Computed values

Formula & System & Theory & Remark & Shortest O–Mo bond length between adsorbate and surface [Å] & Shortest C–Mo bond length between adsorbate and surface [Å] & max. O-C bond length (adsorbate) [Å] & d(C–H) in the adsorbate [Å] & d(O–H) in the adsorbate [Å] \\
\hline
HCOOH adsorbed on Mo(321) precovered with 7.2 Cl per nm² & 1.11 nm² cell & rev-vdW-DF2 & the layer rearranges into a higher form than its reference, and a lower one may exist & 2.15 & 2.39 & 1.44 & 1.11 & 1.00 \\